Computed values

Q: What does PBEsol give for InB₆Sb₇ (space group R3)?
A: The hole conductivity effective mass (directional harmonic mean) is 0.195 m_0.

Task: estimate the r2SCAN-L result for C10H5Cl2NO2 (space group P-1) (at 3 GPa) (remark: doubtful).
Answer: hole conductivity effective mass (directional harmonic mean) 4.652 m_0